crystal & symmetry & functional & energy separation between the two highest valence bands [eV] \\
\hline
Rb2B10O14(OH)4·H2O & P-1, #2 & r2SCAN & 0.01 \\
metascolecite (CaAl2Si3O10·2H2O) & - & r2SCAN & 0.00 \\
Ac2N2Te & C2/c, #15 & r2SCAN & 0.11 \\
Rb3BO3 & P2_1/c, #14 & r2SCAN & 0.00 \\
LiTlSrO3 & P21/m & r2SCAN & 0.06 \\
SrHF & P4/nmm, #129 & r2SCAN & 2.12 \\
RbCaPO4 & P2_1/m, #11 & r2SCAN & 0.00 \\
CsRbMoSe4 & P2_1/m, #11 & r²SCAN+rVV10 & 0.00 \\
TlIn3Br8 & C2/m, #12 & r²SCAN+rVV10 & 0.41 \\
K2Y2TeS6 & C2/m, #12 & r²SCAN+rVV10 & 0.49 \\
Ba2SrMoO6 & Fm-3m & r2SCAN & 0.00 \\
TlAlMo2O8 & P-3m1 & r2SCAN & 0.03 \\
Rb3ErAc2Se6 & C2/m & r²SCAN+rVV10 & 0.00 \\
CdSiO3 & C2/c, #15 & r2SCAN & 0.00 \\
Sr3Pt2O6 & C2/c, #15 & r2SCAN & 0.23 \\
Li2SrZrCl8 & P-1, #2 & r²SCAN+rVV10 & 0.15 \\
RbLiTeCl6 & P312 & r²SCAN+rVV10 & 0.81 \\
NaCdBr3 & R-3 & r²SCAN+rVV10 & 0.00 \\
C4H10N8O6Sr & P-1 & r²SCAN+rVV10 & 0.10 \\
RbSrVS4 & P21/m & r²SCAN+rVV10 & 0.05 \\
SrBiF5 & C2/c, #15 & r2SCAN & 0.30 \\
BaSbO2I & Cmcm, #63 & r²SCAN+rVV10 & 0.84 \\
Ca2PaN3 & Immm, #71 & r2SCAN & 0.18 \\
Li3Sc3TiSe8 & R-3m & r2SCAN & 0.00 \\
Rb2PrErTe4 & P2/m, #10 & r²SCAN+rVV10 & 0.00 \\
CdIn2SiAs4 & I-42m, #121 & r²SCAN+rVV10 & 0.02 \\
high-pressure clinoenstatite (MgSiO3) & C2/c, #15 & r2SCAN & 0.22 \\
C22H36CdN6O10S4 & P-1, #2 & r²SCAN+rVV10 & 0.05 \\
GeS2 & P42/nmc & r²SCAN+rVV10 & 0.00 \\
GaSiS3 & P-31m, #162 & r²SCAN+rVV10 & 0.37 \\
orthorhombic KSCN & - & r2SCAN & 0.00 \\
K2SiP2 & Ibam, #72 & r²SCAN+rVV10 & 0.86 \\